Calculated properties

r2SCAN+rVV10 on rescaled r2SCAN geometries gives interstitial F in CoAl [Pm-3m] (most stable site, F next to 2 Al and 2 Co, F taken from HF with release of H2) (remark: not checked against measurements; run without spin, though r2SCAN would give the crystal moments) an energy of solution ΔE_sol (ZPE not included) of 4.20 eV and a dissolution energy with r2SCAN zero-point correction of 4.16 eV.

r2SCAN+rVV10 predicts that one CO2 molecule in organosilicate glass (SiCOH) with one methyl group to three Si (modelled as Si30C10O55H30) (at one cell's lowest site, centred 3.04 Å from the nearest atom of the undisturbed glass, closest contact O to H 2.82 Å) (remark: not checked against measurements; the glass is a bond-switching model) has an E_sol (vs. free gas, < 0 if bound) of -0.42 eV and a change in zero-point energy on dissolution of 0.01 eV.